Task: estimate the r2SCAN result for a neutral vacancy on the nitrogen sublattice in hexagonal Zr2SnN (zirconium tin nitride) (P63/mmc, hexagonal).
Answer: vacancy-induced change in total magnetic moment 0.00 μB

Task: estimate the r2SCAN result for a neutral vacancy on the oxygen sublattice in monoclinic Ba2Y2O5 (barium yttrium oxide) (C2/m, monoclinic).
Answer: vacancy-induced change in total magnetic moment 0.00 μB

Task: estimate the r2SCAN result for a neutral O vacancy in PaSbO5 (C2/c).
Answer: vacancy-induced change in total magnetic moment 0.00 μB

Q: What does r2SCAN give for a neutral O vacancy in Li2TiSiO5 (P4/nmm)?
A: The vacancy-induced change in total magnetic moment is 2 μB.

Q: What does r2SCAN give for a neutral Se vacancy in K3SnSe3 (P21/c)?
A: The vacancy-induced change in total magnetic moment is 0.00 μB.

Q: What does r2SCAN give for a neutral vacancy on the copper sublattice in orthorhombic Sc2CuSe (scandium copper selenide) (Cmcm, orthorhombic)?
A: The vacancy-induced change in total magnetic moment is 0.58 μB.

Task: estimate the r2SCAN+rVV10 result for a neutral vacancy on the selenium sublattice in orthorhombic La2HfSe5 (lanthanum hafnium selenide) (Pnma, orthorhombic).
Answer: vacancy-induced change in total magnetic moment 0.00 μB

Task: estimate the r2SCAN result for a neutral vacancy on the tin sublattice in rhombohedral SrSnO3 (strontium tin oxide) (R-3, rhombohedral).
Answer: vacancy-induced change in total magnetic moment 2 μB